First-principles data

We ran r2SCAN+rVV10//rev-vdW-DF2 on IrH(PF3)(ads) → IrH(ads) + PF3(ads) on IrSi(011) with Si termination, axes b < a < c (remark: this method puts whole depositions too far uphill) and found that its reaction energy at infinite separation of the adsorbed species is 1.12 eV. We ran ωB97M-V//r2SCAN+rVV10 on the reaction Hf* + Cl* + CH3OH(g) → Hf(OCH3)* + HCl(g) at a top Hf atom (originally bonded to 4 O and 3 Cl) on chlorinated monoclinic HfO2(-111), with 9.2 Cl per nm² (1.31 nm² cell) (remark: not checked against measurements; includes the strain of a crowded layer; may include a rearrangement of the surface) and found that its reaction energy for uptake of the ligand is -0.67 eV. We ran optB88-vdW//rev-vdW-DF2 on dissociation of adsorbed AlClI2 into AlI2* and Cl* on Al-terminated θ-CuAl2(001) (remark: this method puts whole depositions too far uphill) and found that its reaction energy at infinite separation of the adsorbed species is -0.05 eV. When the acid dissociation equilibrium [In(NH3)(H2O)5]³⁺ ⇌ [In(NH3)(OH)(H2O)4]²⁺ + H⁺ in water is calculated with r2SCAN-D4/SMD//B3LYP-D4 with 12 explicit outer waters (remark: the same calculation in ωB97M-V/SMD missed its lab check; the method's mean absolute error on like measurements is 2.6 log units), the acid dissociation exponent at 25 °C is 1.1.